First-principles data

formula, symmetry, case, functional, remark, result
SrCuSi, No. 187, at the lattice parameters of SrGaSi, r2SCAN, -, ρ(300 K) 20.9 μΩ-cm
Ge3C, No. 187, -, WC, -, calculated Eg 0.00 eV
Ni9In2Sb, P-3m1, -, r2SCAN, -, enthalpy of formation -0.07 eV/atom
ordered CdS0.75Se0.25, No. 139, -, PET-MAD-S 1.6 (machine-learned potential), -, cell volume per atom 20.9 A^3/atom
La2TiO5, Cmcm, -, PET-OMat-S (machine-learned potential), without LO-TO splitting, ω_max(Γ) 667 cm-1
Rh2CuSi2, No. 127, -, LDA, -, average DOS within approximately ±0.2 eV of the Fermi level 0.211 states/eV per atom
IrAgCu2, No. 123, at 2.5 GPa, HSE06, -, average DOS within approximately ±0.2 eV of the Fermi level 0.587 states/eV per atom; Fermi velocity averaged over the Fermi surface 5.121 10⁵ m/s
ScInW2N6, Pm, -2% biaxial strain in the (100) plane, vdW-DF3-opt2, -, "energy relative to the unstrained structure 7.536 meV/atom; average in-plane normal stress (+ tensile, − compressive) -4.027 GPa"
Ti3Ru4Cu, No. 166, -, HSE06, doubtful: it includes the strain energy of another functional's geometry, enthalpy of formation -0.65 eV/atom
NaICl2, No. 15, -, LDA, doubtful: it includes the strain energy of another functional's geometry, enthalpy of formation -1.21 eV/atom
Mg2Cd2ZnS5, Imm2, -, PBEsol, -, S-wave velocity of the polycrystalline material 2.333 km/s; Debye temperature (elastic) 276.2 K
La5YAu4Li2, I4mm, -, r2SCAN, -, volumetric mass density 8.019 g/cm3; mean distance to the closest neighbouring atom 3.178 Å; length of lattice vector a 5.400 Å; ⟨d⟩ from the Li site to its 14 NNs 3.554 Å
ordered Hf0.5Zr0.25Ti0.25O2, No. 65, -, PBEsol, -, enthalpy of formation -3.46 eV/atom
tetragonal BaO2, -, uniaxial [110] strain of -0.75%, PBEsol, -, energy relative to the unstrained structure 0.482 meV/atom; tension-positive uniaxial stress -1.071 GPa
ordered Na3AlAs1.5P0.5, No. 8, -, PBEsol, doubtful: two programs disagree under PBEsol, hole effective mass (harmonic mean over directions) 1.491 m0
InAlO3, No. 161, -, PBEsol, doubtful, hole effective mass (harmonic mean over directions) 2.690 m0